HSE06 predicts that a random alloy of Al0.117Ga0.883N (space group P63mc) has a computed energy gap of 3.46 eV.
HSE06 predicts that a random alloy of La1.8Bi0.2Sn2O7 (space group Fd-3m) (remark: The cell didn't keep the structure that is given, since the atoms of one kind of site moved 0.08 Å together, so its values are those of a distorted form) has a computed energy gap of 4.33 eV.